Simulation summary

We ran transition-state theory on rev-vdW-DF2//r²SCAN+rVV10 on the reaction Mo(cht)(CO)3 → Mo(cht)(CO)2* + CO (Mo(cht)(CO)3 = tricarbonyl(cycloheptatriene)molybdenum) at a full inhibitor layer of acetic acid (bound by AcOH + OH* → C2H3O2* + H2O; 5.4 per nm²) on a-Al2O3 with a surface OH coverage of 7.2 per nm² (at a gas pressure of 10 Pa, in a 1.11 nm² simulation cell) (remark: not checked against measurements; a surface atom is drawn up, over an unknown barrier; from a constrained structure, not a true saddle; one patch of a glass that a learned potential made; the final products' energy is unknown; the reference layer relaxed to a lower form; the slab has a lower form; with estimated vibrations) and found that its log10 of the site-normalized net reaction rate in s⁻¹ at 150 °C, with competing channels neglected is -41.1, its log10 of the site-normalized net reaction rate in s⁻¹ at 250 °C, with competing channels neglected is -33.7 and its log10 of the site-normalized net reaction rate in s⁻¹ at 350 °C, with competing channels neglected is -28.6. When N atoms randomly occupying interstitial sites in Ir (iridium) (space group #225) (defect-to-lattice-site ratio 2.9:100) is calculated with r²SCAN on PBEsol geometries, the approximate percentage of the projected density of states at E_F on Ir atoms is 100 % and the approximate percentage of the projected density of states at E_F on N atoms is 0.0 %.